DFT results

[r2SCAN] Mn2CoGe3 (space group Cmmm): net spin moment = 0.0 μB/atom
[phonons at Γ and the response to a field (r2SCAN+rVV10)] Sr2Cu2ThSe5 (space group #12): zero-frequency dielectric constant ε(0) given to AMSET = 16.0, effective polar optical phonon energy = 19 meV
[r2SCAN] MnFe4Ga (space group P3m1), (11-22) surface: γ_surf = 2.1 J/m²
[isotropic Eliashberg theory in r2SCAN] A15 Mo3Ge: superconducting critical temperature Tc (isotropic Migdal–Eliashberg, r2SCAN, with any spin–orbit coupling correction) = 1.2 K
[r2SCAN] Sc2ZrN3 (space group C2/m): spectral width of the transparent region above the lowest plasmon frequency = 0.68 eV, hyperbolic bandwidth = 0.00 eV, metric chroma (C*) = 57, L* = 36, CIE a* = 52, color coordinate b* = -24
[r2SCAN] tetragonal ruthenium sesquisilicide (space group #116), (112) surface plane: ionization potential = 4.6 eV
[r2SCAN+rVV10] InGeSe3 (space group #162): shear modulus = 18 GPa, Young's modulus = 45 GPa
[r2SCAN] Sr2LaBiO6 (space group P21/c): bulk modulus B0 = 117 GPa
[r2SCAN] Sc3Pt2In3 (space group #189), (11-20) surface plane: γ_surf = 1.4 J/m²
[r2SCAN] Ca4Co3C5 (space group #2): shear modulus = 35 GPa, Young's modulus = 92 GPa
[r2SCAN] Sr4ZrN4 (space group #2), (101) surface plane: γ_surf = 0.9 J/m²
[Boltzmann equation in r2SCAN] Cu2ZnSiTe4 (space group I-4), temperature: 300: Tr(κL)/3 at room temperature from DFT (r2SCAN) and the Boltzmann transport equation = 7.82 W/(m·K), lowest principal lattice thermal conductivity at room temperature from the phonon Boltzmann equation with r2SCAN force constants = 7.73 W/(m·K), max-to-min anisotropy ratio of the phonon thermal conductivity at room temperature from r²SCAN BTE calculations = 1.02, r2SCAN Boltzmann-equation mean phonon linewidth relative to frequency at room temperature = 1.13 %, relative coherence contribution to the lattice thermal conductivity at room temperature (BTE, r2SCAN) = 1.04 %
[r2SCAN] Sr5Al5Si (space group #187): calculated VBM–CBM gap = 0.0 eV
[Boltzmann equation in r2SCAN] Zr3GeO8 (space group #121): relative coherence contribution to the lattice thermal conductivity at 600 K (BTE, r2SCAN) = 29.44 %, max-to-min anisotropy ratio of the phonon thermal conductivity at 600 K from r²SCAN BTE calculations = 1.19, lowest principal lattice thermal conductivity at 600 K from the phonon Boltzmann equation with r2SCAN force constants = 2.34 W/(m·K), r2SCAN Boltzmann-equation mean phonon linewidth relative to frequency at 600 K = 4.90 %, r2SCAN direction-averaged lattice thermal conductivity κL at 600 K = 2.64 W/(m·K)
[Boltzmann equation in r2SCAN] indium antimonide-I, temperature: 300: r2SCAN Boltzmann-equation mean phonon linewidth relative to frequency at room temperature = 0.99 %, relative coherence contribution to the lattice thermal conductivity at room temperature (BTE, r2SCAN) = 0.66 %
[r2SCAN] Sc4SiTe3 (space group R-3m): r2SCAN electron-phonon resistivity at room temperature in the lowest-resistivity direction = 46.15 micro-ohm cm, ratio of the largest to the smallest principal resistivity calculated with r2SCAN = 1.51, phonon-limited resistivity at 77 K from the Ziman formula (r2SCAN) = 9.44 micro-ohm cm, phonon-limited (1/ρ)(dρ/dT) at room temperature from r2SCAN = 0.354 % per K, electron momentum relaxation time at room temperature (Drude model) = 9.0 fs, plasma energy ħω_p (r2SCAN) = 3.23 eV